KRuF2Cl2 (space group P4/mmm) by DFT (PBEsol) -> E_f -1.44 eV/atom
MnFeCoNi5 (space group P4/mmm) by DFT (r2SCAN) (remark: doubtful: it includes the strain energy of another functional's geometry) -> E_f -0.15 eV/atom
ordered In0.6Al0.4P (space group R3m) by optPBE-vdW (remark: doubtful: it includes the strain energy of another functional's geometry) -> E_f -0.39 eV/atom
Rb2LaYO4 (space group P2/m) by hybrid DFT (HSE06) (remark: doubtful: it includes the strain energy of another functional's geometry) -> E_f -2.75 eV/atom
BaTlO6I (space group P312) by DFT (r2SCAN) -> E_f -1.30 eV/atom
MoCu5 (space group Cmmm) by DFT (r2SCAN) -> E_f 0.26 eV/atom
Ti4Ni2Si3Ge (space group Amm2) by N12 -> E_f -0.91 eV/atom
Ti2Ni4InGa (space group P4/mmm) by DFT (PBEsol) -> E_f -0.34 eV/atom
Cd2Y4Au4ZnAgIn6 (space group Imm2) by SevenNet-l3i5 (machine-learned potential) -> E_f -0.48 eV/atom
Ba2Ca2Sb2Se (space group I4/mmm) by DFT (LDA) (remark: doubtful: it includes the strain energy of another functional's geometry) -> E_f -1.29 eV/atom
PtHg5 (space group P-62m) by DFT (LDA) (remark: doubtful: it includes the strain energy of another functional's geometry) -> E_f -0.05 eV/atom
K2InScI6 (space group R3) by PET-OMAD-S (machine-learned potential) -> E_f -1.29 eV/atom
TiAu4 (space group C2/m) by PET-MAD-S 1.6 (machine-learned potential) -> E_f -0.24 eV/atom
WIr5Al4 (space group P4/mmm) by PET-OMat-S (machine-learned potential) -> E_f -0.80 eV/atom
Ag2ZnGeSe3Te (space group Cm) by SG4 -> E_f -0.19 eV/atom
Ga5N2PAs2 (space group R3m) by DFT (r2SCAN) -> E_f -0.24 eV/atom